{"compound": "In2Zn5S8", "space_group": "I-4m2", "method": "HSE06", "atomic volume [Å3/atom]": 21.9}
{"compound": "Sn2O", "space_group": "P42/mnm", "method": "r2SCAN", "atomic volume [Å3/atom]": 21.7}